Compound	Case	Method	Remark	Result
reaction H2* + I* → HI* + H* on N/Ti-terminated TiN(100)	-	RPBE//rev-vdW-DF2	not checked against measurements	reaction energy with each species adsorbed separately 1.84 eV
the reaction CH3C* → CH2C* + H* on N-terminated ε-TaN(10-11)	-	r2SCAN+rVV10//rev-vdW-DF2	not checked against measurements	reaction energy with each species adsorbed separately -0.38 eV
reaction MoH2Cp2* → MoHCp2* + H* on Mo(321)	-	optB88-vdW//rev-vdW-DF2	this method puts whole depositions too far uphill	reaction energy with each species adsorbed separately -1.01 eV
the reaction AlH2* → AlH* + H* on Cu(111)	-	optB88-vdW//rev-vdW-DF2	this method puts whole depositions too far uphill	reaction energy with each species adsorbed separately -0.13 eV
otherwise H-passivated Si(001)-2×1 surface	reaction SnCl4(g) → SnCl3* + Cl* (dissociative adsorption) at the two atoms of one dimer (bare Ge and bare Ge), cell cross-section 2.36 nm² parallel to the surface	HSE06-D3(BJ)//r2SCAN+rVV10	not checked against measurements	energy change on going from the separated reactants to the product -2.94 eV
splitting of surface-bound N2H4 into surface-bound NH2NH and H on the ruthenium (0001) surface already carrying 1.9 cyclopentadienyl ligands per square nanometer	1.59 nm² of surface per periodic cell	RPBE//rev-vdW-DF2	not checked against measurements	reaction energy with each species adsorbed separately -0.77 eV
reaction Mo(N(CH3)2)3* → Mo(N(CH3)2)2* + N(CH3)2* on Mo/N-terminated β-Mo2N(001)	-	RPBE//rev-vdW-DF2	this method puts whole depositions too far uphill	reaction energy with each species adsorbed separately 0.38 eV
decomposition of the HF adsorbate to F and H adatoms on iridium (111)	-	RPBE//rev-vdW-DF2	not checked against measurements	reaction energy with each species adsorbed separately 0.15 eV
CH3N* dissociation to CH2N* + H* on the Al3Sc(111) surface exposing both Al and Sc	-	RPBE//rev-vdW-DF2	not checked against measurements	reaction energy with each species adsorbed separately 0.72 eV
clean W(110) surface	reaction Ru(tmm)(CO)3 → C7H5O3Ru* + H* (by C-H scission; Ru(tmm)(CO)3 = tricarbonyl(trimethylenemethane)ruthenium) at a full inhibitor layer of pyridine (bound by pyridine → C5H4N* + ½ H2; 4.7 per nm²), cell footprint 1.48 nm²	optB88-vdW//r2SCAN+rVV10	not checked against measurements; the inhibitors move aside, over an unknown barrier	energy of the adsorbed products relative to the separated reactants 1.38 eV
amorphous SiOₓ with x = 1.75 (modelled as Si40O70)	reaction Si-O + HF → Si-F + H-O of one molecule with one Si-O bond, at one 1.65 Å bond picked for a low transition state, with the attacked Si bonded to 3 O and 1 Si, and the leaving O to 2 Si at an angle of 135° to the bond	r2SCAN on r2SCAN+rVV10 geometries	the same calculation in r2SCAN+rVV10 missed its lab check on reaction energies; the glass is a bond-switching model	overall reaction energy from the free gas molecule and guest-free glass to the product (negative if downhill) -0.75 eV
the reaction SiBrI* → SiBr* + I* on Si-terminated tetragonal WSi2(112)	-	rev-vdW-DF2	not checked against measurements	reaction energy with each species adsorbed separately -0.29 eV
the reaction SiH3Cl* → SiH3* + Cl* on Si-terminated NiSi2(111) precovered with 3.3 (EtCp) per nm²	1.54 nm² cell	rev-vdW-DF2	not checked against measurements; the layer rearranges into a lower form than its reference; the layer has a lower arrangement that the search missed; the search may have missed a lower arrangement of the layer	reaction energy with each species adsorbed separately -0.01 eV
OSG (SiCOH) with two methyl groups per three Si atoms (modeled as Si27C18O45H54)	reaction Si-O + HF → Si-F + H-O of one molecule with one Si-O bond, site selected as typical, Si–O distance 1.63 Å, first shell of 3 O and 1 C for the attacked Si and 2 Si for the leaving O, Si–O–Si = 145°	r2SCAN on r2SCAN+rVV10 geometries	the same calculation in r2SCAN+rVV10 missed its lab check on reaction energies; the glass is a bond-switching model	overall reaction energy from the free gas molecule and guest-free glass to the product (negative if downhill) -0.22 eV
breakdown of RhCl(CO) already adsorbed on rhodium (211) into RhCl* and CO*	-	optB88-vdW//rev-vdW-DF2	this method puts whole depositions too far uphill	reaction energy with each species adsorbed separately -0.16 eV
amorphous TiO2 with 4.1 OH/nm²	reaction [C4H9S]* + TiCl4 → Cl* + [C4H9S]TiCl3 at a full inhibitor layer of butanethiol (bound by BuSH + OH* → C4H9S* + H2O; 2.7 per nm²), cell footprint 1.46 nm²	HSE06-D3(BJ)//r2SCAN+rVV10	not checked against measurements; one patch of a glass that a learned potential made	E(separated products) − E(separated reactants) 0.39 eV